compound & system & method & remark & result \\
\hline
methylated amorphous SiO2 (a model of SiOCH), with 2.8 Si-CH3 and 1.4 OH per nm² & reaction C4H10O3P* + H2 → BuPO3H2 + H* at a full inhibitor layer of butylphosphonic acid (bound by BuPO3H2 + OH* → PC4H10O3* + H2O; 0.7 per nm²), 1.45 nm² cell & ωB97M-V//r2SCAN+rVV10 & r2SCAN+rVV10 missed its lab check on layers' densities and losses; one patch of a glass that a learned potential made; the slab may have a lower form & transition-state energy relative to the adsorbed state 1.92 eV; transition-state energy relative to the separated reactants 1.81 eV; reaction energy to the adsorbed products, relative to the separated reactants 1.04 eV; ΔE_rxn (separated reactants → separated products) 1.73 eV; desorption energy E_des of the gas-phase product 0.69 eV \\
Si(100)-(2×1), with one H on each dimer atom & reaction Si-H* + SiH2(NEt2)2 → Si-SiH2(NEt2)* + HNEt2 (ligand exchange on a hydrogen-ended surface), 1.18 nm² cell & HSE06-D3(BJ)//r2SCAN+rVV10 & not checked against measurements; a higher saddle may lie on the way; a lower path may exist; crowded by its periodic images; the saddle covers only part of the step; the saddle may be that of another motion & forward reaction barrier from the adsorbed state 0.86 eV; transition-state energy relative to the separated reactants 0.07 eV; overall reaction barrier, maximum energy rise from any state to a subsequent state, including product desorption 0.86 eV \\